DFT results

Formula, Space group, Functional, Remark, Formation energy per atom [eV atom⁻¹]
MgLa2NbO6, "R-3, rhombohedral", DFT (PBEsol), -, -3.10
ordered HfZr1.5Ti0.5In, "Fmmm, orthorhombic", PET-OMat-S (machine-learned potential), -, -0.17
SrPdIn, P-62m, GAM, doubtful: it includes the strain energy of another functional's geometry, -0.39
ordered Cs2Tl2Te2Se0.5S0.5, "P-1, triclinic", DFT (PBEsol), -, -0.63
Hf2CrN3, "I4/mmm, tetragonal", PET-OMat-S (machine-learned potential), -, -1.37
TiMnRhGe, F-43m, BLYP, doubtful: it includes the strain energy of another functional's geometry, -0.34
Ruddlesden-Popper dibarium stannate, -, DFT (PBEsol), -, -2.50
Pt3Cu2, "P-3m1, trigonal", SevenNet-0 (machine-learned potential), -, -0.13
GeGaSbSe, "P3m1, trigonal", MS1, doubtful: it includes the strain energy of another functional's geometry, -0.20
Au6Cu5, "Immm, orthorhombic", HSE06 hybrid DFT, doubtful: it includes the strain energy of another functional's geometry, -0.03
ScRu2P2, "I4/mmm, tetragonal", optB86b-vdW, doubtful: it includes the strain energy of another functional's geometry, -0.93
Hf3CoPt2Ge3, Amm2, r²SCAN-L, doubtful: it includes the strain energy of another functional's geometry, -0.73
HfMoN, P4/nmm, DFT-LDA, doubtful: it includes the strain energy of another functional's geometry, -1.45
AgAuSn8, "C222, orthorhombic", vdW-DF, -, 0.06
HfTi2Mn8Zn, P3m1, SOGGA11, -, -0.23
BaSr2Fe2O6, "I4/mmm, tetragonal", r2SCAN meta-GGA, not the ground state, -2.43
MnAlTe4, "P2/m, monoclinic", r²SCAN+rVV10, -, -0.35
SnGeSb3O10, "C2, monoclinic", r2SCAN meta-GGA, -, -1.49
PdCu2Au2, "C2/m, monoclinic", r2SCAN meta-GGA, -, -0.09
Zr6AlN, R-3, vdW-DF-C09, doubtful: it includes the strain energy of another functional's geometry, -0.64
V3W3Cr2, "Immm, orthorhombic", GAM, doubtful: it includes the strain energy of another functional's geometry, 0.02
Co2Ni3Ru3Ge2Si6, "P1, triclinic", MACE-MPA-0 (machine-learned potential), -, -0.48
Ta3FeCo7Sn, R3m, r2SCAN meta-GGA, doubtful: it includes the strain energy of another functional's geometry, -0.04
InGeTe3, "P21/m, monoclinic", optB86b-vdW, doubtful: it includes the strain energy of another functional's geometry, -0.10